Calculated properties

compound; case; method; remark; formation energy of the initial state from the neutral dangling bond and gas-phase HCl [eV]
Si3≡Si• dangling bond near the HfSiO4/Si(001) interface; 0.6 Å into the Si from interface 1, the upper (001) face of Si against HfSiO4, total charge 0, reaction: among the atoms of Si• + HCl, a step that breaks Cl-H and forms Si-H; r²SCAN+rVV10; "one path at one site in one model; not checked against measurements"; 0.13
SiO2 on Si0.5Ge0.5(001) coherently strained to Si; Si dangling bond (backed by two Si and one Ge, a centre of the Pb family) near the interface, 0.9 Å into the Si0.5Ge0.5 from interface 1, total charge 0, reaction: Si• + HCl → Si-Cl + H; r²SCAN; "one path at one site in one model; the released atom ends up bonded, not free; not checked against measurements"; 0.35